DFT results

NaAgInGaTe4 [#82] by HSE06 hybrid DFT => formation energy referenced to the I-42m phases of NaAgIn2Te4 and NaAgGa2Te4 -1.850 meV per atom